DFT results

Ag3(AsO4)2 [P1] by DFT-r2SCAN → electron effective mass at 15° from [101] 2.7 m₀, electron effective mass at 16° from [101̄] 3.7 m₀, electron effective mass me* (2° off the b-axis) 11 m₀